* RbNbO(AsO4)Cl (P4/nmm): r²SCAN quadrupole coupling size (Nb) 30.4 MHz, highest NQR line (Nb) 5.06 MHz, field gradient Vzz (As) 0.87 ×10²¹ V/m², field gradient's asymmetry (As) 0.00, quadrupole coupling size (As) 6.53 MHz, highest NQR line (As) 3.27 MHz
* Ba3In2O4S2 (I4/mmm): r²SCAN quadrupole coupling size (O) 6.39 MHz, highest NQR line (O) 1.88 MHz, field gradient Vzz (S) 9.50 ×10²¹ V/m², field gradient's asymmetry (S) 0.00, quadrupole coupling size (S) 15.9 MHz, highest NQR line (S) 7.97 MHz
* BaCa2Mg2 (P4/mbm): r²SCAN quadrupole coupling size (Ca) 1.37 MHz, highest NQR line (Ca) 0.269 MHz, field gradient Vzz (Mg) -0.11 ×10²¹ V/m², field gradient's asymmetry (Mg) 0.01, quadrupole coupling size (Mg) 0.538 MHz, highest NQR line (Mg) 0.161 MHz
* LaScZrIr2 (I-4m2): r²SCAN quadrupole coupling size (Sc) 12.5 MHz, highest NQR line (Sc) 2.68 MHz, field gradient Vzz (Zr) 5.40 ×10²¹ V/m², field gradient's asymmetry (Zr) 0.00, quadrupole coupling size (Zr) 23.0 MHz, highest NQR line (Zr) 6.89 MHz
* infinite-layer LaNiO2: r2SCAN+U quadrupole coupling size (O) 2.52 MHz, highest NQR line (O) 0.737 MHz
* La2MnPt6B (R-3m): r²SCAN quadrupole coupling size (Mn) 72.0 MHz, highest NQR line (Mn) 21.6 MHz, field gradient Vzz (B) -0.15 ×10²¹ V/m², field gradient's asymmetry (B) 0.00, quadrupole coupling size (B) 0.145 MHz, highest NQR line (B) 0.072 MHz
* Sr4Ta3VO12 (Im-3m): r2SCAN+U quadrupole coupling size (Ta) 1814 MHz, highest NQR line (Ta) 389 MHz, field gradient Vzz (V) 0.00 ×10²¹ V/m²
* Rb2MnTiS4 (Fddd): r2SCAN+rVV10 quadrupole coupling size (Mn) 31.2 MHz, highest NQR line (Mn) 9.14 MHz, field gradient Vzz (Ti) -2.26 ×10²¹ V/m², field gradient's asymmetry (Ti) 0.43, quadrupole coupling size (Ti) 13.5 MHz, highest NQR line (Ti) 2.83 MHz